Crystal	Space group	Theory	Calculated max. energy gap near E_F [eV]	Calculated E_gap (HOMO-LUMO) [eV]
RbMgSb	P4/nmm, no. 129	DFT-HSE06	1.628	1.628